Simulation summary

* *CH3C(CH3)O → *CH3C(CH2)O + *H over Cu(111): r2SCAN+rVV10//rev-vdW-DF2 (remark: the same calculation in rev-vdW-DF2 missed its lab check) activation barrier from the adsorbed reactant 0.89 eV, energy of the transition state relative to the gas-phase reactant 0.24 eV